gaseous TaCl(OH)⁻, triplet, anion of: chloro(hydroxo)tantalum; B2GP-PLYP-D3(BJ)//ωB97X-D3(BJ) (remark: the singlet is spin-contaminated, so the true gap is probably about twice this; a ground state's spin is unsure); electronic energy of the singlet state with respect to the triplet state 0.20 eV